DFT results

crystal	symmetry	case	theory	remark	volume [Å³ per atom]
ZrTi₂PdSi₄	Pm, #6	-	PET-OMat-S (machine-learned potential)	-	16
HfZrBr3Cl3	P-62m	2 + 2 superlattice	PBE+D3(BJ)	doubtful	28